First-principles data

| crystal | space group | functional | result |
|---|---|---|---|
| monoclinic YTl2SbS4 | P2/c, No. 13 | r²SCAN, averaged at 300 K | mean hole mass 0.44 mₑ |
| tetragonal InNaTe2 | I4/mcm, No. 140 | r²SCAN+rVV10, averaged at 300 K | mean hole mass 0.62 mₑ |
| rhombohedral GeSb2Te4 | - | r²SCAN+rVV10, averaged at 300 K | mean hole mass 0.10 mₑ |
| monoclinic CuTe2Br | P21/c, No. 14 | a calculation of effective masses (r²SCAN on HSE06+D3's structure, without spin-orbit coupling) | mean hole mass 1.53 mₑ; density-of-states mass of the electrons 1.19 mₑ; electron mass in the lightest direction 0.62 mₑ; electron mass in the heaviest direction 2.20 mₑ; electrons' distance to the next band at their edge 0.83 eV; density-of-states mass of the holes 5.12 mₑ |